monoclinic ZrO$_2$ (P2$_1$/c, No. 14), Zr-site Os, charge -3, spin 1/2, about C1 symmetry, nucleus: Zr with 7 O at 2.06 to 2.22 Å, 3.55 Å from the atom with the most spin by PBEsol on HSE06 geometries (remark: this charge is never the stable one) => net spin on the atom (in its Voronoi cell) 0.005 electrons
ordered Hf$_{0.5}$Zr$_{0.5}$O$_2$ (Cmmm, No. 65), Hf-site Pt, in the growth that favours it most, with chemical potentials relative to the elements of 0 eV for Pt and -9.21 eV for Hf by r2SCAN with HSE06 band edges (remark: the host itself is unstable; the chemical potentials are unsure; not checked against measurements) => formation energy with Fermi level at valence band top (charge -4) 14.86 eV, formation energy with Fermi level in mid gap 0.68 eV
perovskite SrTiO3 with 4 Ca for Sr in 8 formula units, one quasi-random cell, (111) film at +2% biaxial strain, space group P1, pseudocubic axes a ≤ b ≤ c by r2SCAN+rVV10 (remark: not checked against measurements) => lattice constant a 3.884 Å, lattice constant b 3.898 Å, lattice constant c 3.936 Å, volume per formula unit 59.56 Å³
MgO (Fm-3m), Ga on Mg's site, charge 0, spin 1/2, about Oh symmetry, nucleus: Mg with 6 O at 2.06 to 2.11 Å, 4.24 Å from the atom with the most spin, mean of 6 alike by r2SCAN on HSE06 geometries (remark: this charge is never the stable one; the isotropic part lacks core polarization) => isotropic ²⁵Mg hyperfine coupling a -7.20 MHz, axial ²⁵Mg hyperfine coupling b (A∥ = a + 2b) -0.33 MHz
ruthenium silicide (RuSi) (Pm$\bar{3}$m, No. 221), isolated 3.06 nm thick (100) slab, 21 atomic layers, both faces Si-terminated, 300 K, current along [010] by PBEsol on rescaled r2SCAN geometries (remark: not checked against measurements) => ballistic conductance per width 19.3 G₀/nm, ballistic conductance per cross-sectional area 0.488 ×10¹⁵ S/m², ratio to the bulk's ballistic conductance per area 1.07, ratio to the bulk's conductivity (at the same constant relaxation time) 0.664
GaN(10$\bar{1}$0) with all outermost Ga and N atoms singly capped by F and H respectively, etch step *GaF + *NH + HCl(g) → *GaF-Cl + *NH-H (HCl splitting its H-Cl bond over GaF and NH), 0.99 nm² cell by RPBE//r2SCAN+rVV10 (remark: not checked against measurements) => adsorption energy before reaction (negative if bound) -0.03 eV, reaction energy (from the separated reactants to the product) 1.68 eV
low-density amorphous InGaZnO$_4$ (mass density 4.75 g/cm³) containing an O_i defect, at a site where it rests at charge 0 as a peroxide ion, with O bonded to Zn at 1.92 Å, In at 2.20 Å, and O bonded to In at 2.14 Å, In at 2.31 Å, Fermi level at the conduction band minimum, against ½O2 by r2SCAN (remark: a learned potential made the glass; not checked against measurements, and a related check on crystals missed; one site in one model; includes a lasting rearrangement of the glass) => formation energy (charge -2) -1.02 eV
surface reaction Ru(cyclo[CCHCHCHCH])(ads) → Ru(ads) + cyclo[CCHCHCHCH](ads) on RuAl(110) (Al/Ru termination) by harmonic transition-state theory on optB88-vdW//rev-vdW-DF2 (remark: the same calculation in rev-vdW-DF2 missed its lab check on barriers; an adsorbate's ring lies on the surface, and has nearly left its metal; no saddle, and the path may rise further) => log10 of the forward rate constant in s⁻¹ (200 °C) -3.8, log10 of the forward rate constant in s⁻¹ (300 °C) -0.8, log10 of the forward rate constant in s⁻¹ (400 °C) 1.3
amorphous indium-zinc oxide (1:2 In:Zn), O atom (bonded to 4 In; 2.49 Å from the defect) at an O vacancy holding one H (charge +1; as H on metal; the missing O was bonded to 2 In and 2 Zn; nearest metals Zn at 1.9 Å, In at 2.1 Å, In at 2.2 Å, Zn at 2.7 Å and Zn at 3.4 Å) by LAK on r2SCAN geometries (remark: such values missed their lab check; a learned potential made the glass; includes a lasting rearrangement of the glass) => quadrupole coupling C_Q of ¹⁷O 2.69 MHz
clean Ru(0001), Cl atom (bonded to 3 Ru of the surface; one of 2 alike) of reacted WCl6 (split into Cl4W (on Ru) and 2 × Cl (on Ru)), coverage 0.99 per nm² by PBEsol ΔSCF on r2SCAN+rVV10 geometries (remark: its lab check passed, but had no case like this; other products may be lower) => core-level Cl 2p3/2 binding energy (from the Fermi level, calibrated to one measured line) 198.95 eV
thermal ALD of NiSi on Ni/Si-terminated NiSi(111) from Ni(EtCp)2, then Si$_3$H$_8$, doses: 10 Pa for 2 s then 100 Pa for 10 s, with 5 s purges by a mean-field microkinetic model on rev-vdW-DF2 (worse than guessing on published processes) (remark: this model missed its lab check; growth from the precursor alone may be false; the model has no sink for the precursor's carbon, so any that stays limits growth; no growth of NiSi; that may be false, as this functional puts deposition too far uphill) => net Ni growth per cycle (100 °C) 0.079 atoms/nm², net Si growth per cycle (100 °C) 0.16 atoms/nm²
an O vacancy holding one H in amorphous In-Sc oxide (In:Sc = 5:1), charge -1, with H bonded to In at 1.77 Å, Sc at 2.01 Å, In at 2.03 Å, and 2.00 Å from the nearest O by r2SCAN (remark: a learned potential made the glass; this method's wavenumbers just missed their lab check) => highest harmonic wavenumber of H 1725 cm-1, Bader charge of H -0.46 e
single bismuth adatom on a bare AlN(10$\bar{1}$0) surface by rev-vdW-DF2 (remark: the same calculation in r2SCAN+rVV10 missed its lab check on barriers; assumes that the spin changes freely along the path) => hopping diffusion barrier in the easiest direction 0.487 eV, hopping diffusion barrier in the second easiest direction 1.414 eV
a stack of α-In2Se3-type In2S3 (fourfold side down), α-In2Se3-type In2S3 (fourfold side up) and α-In2Se3-type In2S3 (fourfold side down) (bottom to top) in AbBcA BaCcB CaAbC stacking, sites lettered from the bottom, anions in capitals by optB86b-vdW (remark: not checked against measurements; this method probably binds layers somewhat too strongly) => interlayer binding energy (per interface) 19.42 meV/Å²
gaseous InMe3(CO), name: carbonyltrimethylindium by G0W0@ωB97X-D3(BJ)//ωB97X-D3(BJ) (remark: not checked against measurements) => binding energy of occupied level 2 (counted from the highest, with levels of like energy grouped) 12.3 eV, binding energy of occupied level 3 (counted from the highest, with levels of like energy grouped) 13.4 eV, binding energy of occupied level 4 (counted from the highest, with levels of like energy grouped) 15.4 eV, binding energy of occupied level 5 (counted from the highest, with levels of like energy grouped) 17.6 eV, binding energy of occupied level 6 (counted from the highest, with levels of like energy grouped) 20.5 eV, binding energy of occupied level 7 (counted from the highest, with levels of like energy grouped) 21.1 eV
(2×1) Ge(100) with I on every dimer atom, one each, etch step (*Ge)2(*GeI)GeI + Br(g) → (*Ge)2GeIBr + *GeI• (Br• breaking the Ge-Ge dimer bond), 1.28 nm² cell by rev-vdW-DF2//r2SCAN+rVV10 (remark: r2SCAN+rVV10 missed its lab check on barriers; its electronic state is in doubt; semilocal DFT tends to lower or remove radicals' barriers; the etchant has already bound at the start; the saddle may be that of another motion; without the halogen atom's spin-orbit coupling) => transition-state energy (relative to the separated reactants) -0.67 eV
bare alpha-Al$_2$O$_3$ (0001), surface O atom (bonded to 3 Al, and to S of the adsorbate; level with the adsorbate-free surface's top heavy atom) beside intact adsorbed SF4, coverage 0.73 per nm² by PBEsol ΔSCF on r2SCAN+rVV10 geometries (remark: its lab check passed, but had no case like this; partly dissociated, with a bond stretched by over 18%; at best metastable, as a reacted form is lower) => core-level O 1s binding energy (from the vacuum level of the adsorbate-free surface, calibrated to one measured line) 536.61 eV, core-level O 1s binding-energy shift (relative to the substrate's own line) 1.14 eV
sinoite (Si$_2$N$_2$O), Si-site Bi, charge -2, spin 1/2, about C1 symmetry, nucleus: N with 2 Si at 1.64 Å, 2.65 Å from the atom with the most spin by HSE06 (remark: this charge is never the stable one) => principal ¹⁴N hyperfine value (smallest in size) 29.2 MHz, principal ¹⁴N hyperfine value (middle in size) 29.3 MHz, principal ¹⁴N hyperfine value (largest in size) 45.9 MHz, core-polarization part of the isotropic ¹⁴N hyperfine coupling -5.05 MHz
α-AlF$_3$(01$\bar{1}$2) (CN = 5 site), ligand transfer F* + Al(CH3)3 → CH3* + AlF(CH3)2, which hands CH3 to a top Al atom (originally bonded to 5 F), 1.92 nm² cell by ωB97M-V//r2SCAN+rVV10 (remark: not checked against measurements) => energy of the most strongly bound state found (relative to the separated reactants) -2.38 eV, reaction energy (from the most strongly bound state found to the separated products) 3.04 eV
Mo(110) with 0.5 ML O in threefold hollows, (2×1), one impact of a neutral 25 eV Xe atom, incident along the normal, aimed at a point 0.1 Å from the highest Mo atom, on a line that passes 1.77 Å from O 1.1 Å above the top and 1.78 Å from O 1.1 Å above the top, slab at 0 K, at the moment of the greatest force on the projectile by r2SCAN+rVV10 on r2SCAN geometries (remark: not checked against measurements; one trajectory, not a mean) => potential energy (relative to the slab at rest and the projectile far away) 12.65 eV
Ni in place of Al at the Al$_3$Sc(111)/2L graphene coincidence interface, substituting on the most open Al site, one solute atom per 0.87 nm², matched at 3:16 surface cells, rotated by 30°, graphene strained by 1.8% and 1.8% by r2SCAN+rVV10 (remark: not checked against measurements; an idealized interface, with no sites tried inside the graphene) => segregation energy from a substitutional site in bulk Al3Sc (negative if bound) 0.71 eV
bare (100) surface of TiN, ordered monolayer of the alcohol C8H18O (R-OH → RO* + ½ H2, R = octyl), 3.74 molecules per nm², 1 per cell by optB88-vdW on rev-vdW-DF2 geometries (remark: this kind of calculation missed its lab check; such changes were mostly too negative; noisy by about 0.05 eV) => change in work function on coating 0.05 eV
polar Pca2₁ phase of HfO$_2$ with 3.12 cat.% Sc and 3.12 cat.% V, stress-free, one quasi-random Hf30ScVO64 cell, uniform polarization reversal with the polar and spacer layers swapping roles by HSE06 on r2SCAN+rVV10 geometries (remark: not checked against measurements; may be too low, as this method's own top may lie elsewhere; another path to the same state is lower) => switching barrier 28.0 meV per formula unit
F-covered Si(100)-p(2×1) with all dimers doubly occupied (one F per dimer Si), surface Si atom (bonded to F and 2 Si, and to C of the adsorbate; 1.4 Å below the adsorbate-free surface's top heavy atom; one of 2 alike) beside reacted C2H4 (inserted into a surface Si-Si bond), coverage 0.85 per nm² by r2SCAN ΔSCF on r2SCAN+rVV10 geometries (remark: other products may be lower) => core-level Si 2p3/2 binding energy (from the vacuum level of the adsorbate-free surface, calibrated to one measured line) 106.85 eV, core-level Si 2p3/2 binding-energy shift (relative to the substrate's own line) 1.30 eV, initial-state part of the Si 2p3/2 shift (relative to the substrate's own line) 0.62 eV, final-state (screening) part of the Si 2p3/2 shift (relative to the substrate's own line) 0.68 eV